Computed values

At the HSE06 level, substitutional Nb on the Ti site in delta′-Ti2N (site fraction 1/20) shows a substitution energy E_sub of 0.7 eV. According to rev-vdW-DF2, substitutional Mo on the Nb site in a sheet of PdNb2Te6 (site fraction 1/6) (remark: doubtful: it includes the strain energy of another functional's geometry) has a substitution energy E_sub of 1.1 eV. At the PBEsol level, Sn substituting for Si in Ti3C2Si [P63/mmc] (1 in 8) shows a substitution energy E_sub of 0.5 eV. According to r2SCAN, substitutional W on the Ta site (next to 8 Ta) in Ta8Pt [Fmmm] (site fraction 1/32) has a substitution energy E_sub of -0.2 eV.